Calculated properties

[TASK] N substituting for O close to the interface between amorphous Al2O3 and bixbyite In2O3(001), 7.2 Å inside the bixbyite In2O3 layer, measured from interface 1 (remark: one site in one model; shallow levels aren't counted; includes a wider rearrangement of the stack): stable charge with the Fermi level at the VBM of bixbyite In2O3 = 3 e, stable charge with the Fermi level at the CBM of bixbyite In2O3 = -1 e